1. ordered CsUO3Br0.5Cl0.5 (space group Pm): MACE-MPA-0 (machine-learned potential) atomic volume 24.9 Å³/atom
2. Ba2Ag2Al2GaSn3 (space group C2): GGA-PBEsol atomic volume 25.2 Å³/atom
3. CoNiRu2Cu3 (space group Imm2): GGA-PBEsol atomic volume 11.7 Å³/atom
4. NiPtTe10 (space group C2/m): SevenNet-l3i5 (machine-learned potential) atomic volume 29.7 Å³/atom
5. VCo2NiSi5 (space group Imm2): SevenNet-0 (machine-learned potential) atomic volume 13.1 Å³/atom
6. V2Ru4GaSi (space group P4_2/mmc): GGA-PBEsol atomic volume 13.0 Å³/atom
7. Ni2AgIn2 (space group P-3m1): GGA-PBEsol atomic volume 16.7 Å³/atom
8. Ca2SnS3O (space group Pmc2_1): HSE atomic volume 20.4 Å³/atom